Computed values

MgHf2O5 in Cmcm; PBEsol; E$_f$: -3.4 eV atom⁻¹
C$_4$Cs$_4$PdPt in P-3m1, No. 164; LDA (remark: doubtful: it includes the strain energy of another functional's geometry); E$_f$: 0.0 eV atom⁻¹
HfO$_6$Pb$_2$Ti in P4/mmm, No. 123; SevenNet-0+D3(BJ) (machine-learned potential); E$_f$: -2.5 eV atom⁻¹
BrHg$_4$PTe$_2$ in Pmm2, No. 25; PET-MAD-S 1.6 (machine-learned potential); E$_f$: -0.2 eV atom⁻¹
ReVS4 in P-6m2; LDA (remark: doubtful: it includes the strain energy of another functional's geometry); E$_f$: -0.8 eV atom⁻¹
O$_8$SiZr$_3$ in Amm2, No. 38; LDA (remark: doubtful: it includes the strain energy of another functional's geometry); E$_f$: -3.5 eV atom⁻¹
AuCu$_2$PtZn$_4$ in Pmmm, No. 47; PET-OMat-S (machine-learned potential); E$_f$: -0.2 eV atom⁻¹
B$_2$CrFe in Pmc2$_1$, No. 26; PBE (remark: doubtful: it includes the strain energy of another functional's geometry); E$_f$: -0.4 eV atom⁻¹
O$_6$PbTa$_2$ in R3, No. 146; WC (remark: doubtful: it includes the strain energy of another functional's geometry); E$_f$: -2.5 eV atom⁻¹
LiCuIBr in P3m1; optB88-vdW; E$_f$: -1.1 eV atom⁻¹
GaO$_4$ScZn in R3m, No. 160; SevenNet-l3i5 (machine-learned potential); E$_f$: -2.3 eV atom⁻¹
CdS$_2$Zn in R3m, No. 160; PBEsol; E$_f$: -0.7 eV atom⁻¹